Computed values

Calculations on Ag3ZnAl6 [P-3m1] with hybrid DFT (HSE06) yield a density of states within about 0.2 eV of the Fermi level of 0.232 states/eV per atom. Calculations on the (100) surface plane of Ag2HgGeTe4 [I-42m] (6.3 Å film) with hybrid DFT (HSE06) yield a calculated band gap of 1.61 eV. With DFT (PBEsol), we obtain for Na2PtS2 [Immm] a formation energy of -0.87 eV/atom. With MACE-MPA-0 (machine-learned potential), we obtain for the (11-20) surface of MnMoP2 [P63/mmc] (4.8 Å film) a surface energy of 1.89 J/m2. With PET-OMat-S (machine-learned potential), we obtain for the (11-20) surface plane of Co3AgCu3 [R3m] (5.1 Å film) a surface energy of 1.59 J/m2. With EAM (force field), we obtain for the (100) surface plane of Au8Ag3 [C2/m] (8.8 Å film) a surface energy of 1.17 J/m2. Calculations on In_B (site 2 of 3) in AlB5N6 [C2] (1 in 20) with DFT (PBEsol) (remark: doubtful: the cell isn't fully relaxed) yield a substitution energy of 5.92 eV. Calculations on the (100) surface plane of Zr2TaGe2 [P4/mbm] (10.4 Å film) with hybrid DFT (HSE06) yield a work function of 3.78 eV. Calculations on the (110) surface plane of β-TaNO [P21/c] (3.5 Å film) with hybrid DFT (HSE06) yield a surface energy of 1.39 J/m2. Calculations on a film with its surfaces parallel to the (100) planes of La2Rh2Pd (about 9 Å thick (on the ordered crystal's own axes), with Pr for the outermost La) with DFT (PBEsol) yield a magnetic moment of 0.39 μB/atom. Calculations on the (11-20) surface plane of In5AsSb4 [R-3m] (8.4 Å film) with HSE12s yield a work function of 4.72 eV. Calculations on the (100) surface plane of Fe2PtNi [I4/mmm] (7.3 Å film) with r2SCAN+rVV10 (remark: doubtful: it includes the strain energy of another functional's geometry) yield a surface energy of 2.76 J/m2. With DFT (PBEsol), we obtain for KCrTe2 [R-3m] an elastic Debye temperature of 224.8 K. With HISS+SOC, we obtain for an ultrathin sheet of CuSe2Cl [P21/c] (2 layers) a calculated band gap of 1.93 eV. In experiments on bulk CuSe2Cl (P21/c), the optical gap is 1.6 eV (single crystal, 298 K, spectral reflectance). Calculations on neutral V_Si in Pd8Si2P [P-1] (33-atom cell, from the pure elements) with DFT (r2SCAN) yield a formation energy of 2.69 eV. Calculations on Zr_Hf (site 1 of 2) in CaHf3N4 [P63/mmc] (16.7% Zr) with DFT (r2SCAN) yield a lattice constant a of 3.233 Å, a lattice constant c of 21.76 Å, a mean distance from the doped site to its 6 nearest neighbours of 2.320 Å and a change in volume per atom of 0.547 %.